Computed values

hexagonal As2O5 (P63/mmc, hexagonal)
functional: revM06
computed band gap: 5.26 eV

triclinic C7H7N5O2S (P-1, triclinic), under an applied pressure of 6 GPa
functional: DFT (LDA)
computed band gap: 3.23 eV

rhombohedral InAgSeTe (R3m, rhombohedral), +2.4% (0001) biaxial strain
functional: TM
computed band gap: 0.00 eV

rhombohedral ordered In0.8Al0.2P0.8As0.2 (R3m, rhombohedral), +2% (11-20) biaxial strain
functional: CAM-B3LYP
remark: doubtful: the k-mesh, or the interpolation on it, may be too coarse
computed band gap: 4.19 eV

Ti2GaN (P63/mmc), -0.8% uniaxial strain along [1-100]
functional: HISS+SOC
computed band gap: 0.00 eV

orthorhombic Ru2YBP (Cmcm, orthorhombic)
functional: SCAN+rVV10
computed band gap: 0.00 eV

Lu2RhCuGe4 (Amm2), -3% uniaxial strain along [010]
functional: BEEF-vdW
computed band gap: 0.00 eV

tetragonal Ru-Pt-Cu-Al compound RuPtCuAl6 (P4mm, tetragonal)
functional: DFT (PBEsol)
computed band gap: 0.00 eV

hexagonal Sr-Pd-Cu compound SrPd3Cu2 (P6/mmm, hexagonal)
functional: LDA+SOC
computed band gap: 0.00 eV

tetragonal GeSe2 (I-42d, tetragonal), +1.6% (001) biaxial strain
functional: DD-r²SCANH
computed band gap: 3.01 eV
measured: unstrained GeSe2 (amorphous, glass): optical gap 2.24 eV (approximate)

trigonal GaAlCu3NiHf2 (P3m1, trigonal), +1.5% (0001) biaxial strain
functional: OFR2
computed band gap: 0.00 eV

Al6AsN5 (P31m)
functional: DFT (LDA)
computed band gap: 2.86 eV

tetragonal ruthenium germanide (Ru8Ge) (I4/mmm, tetragonal)
functional: DFT (r2SCAN)
computed band gap: 0.00 eV

tetragonal barium aluminum oxide (Ba2Al2O5) (P4/mmm, tetragonal), under an applied pressure of 5 GPa
functional: hybrid DFT (HSE06)
computed band gap: 2.68 eV

VNi2Pb (P21/m)
functional: DFT (PBEsol)
computed band gap: 0.00 eV

tetragonal InAuSSe (P4mm, tetragonal)
functional: DFT (r2SCAN)
computed band gap: 0.00 eV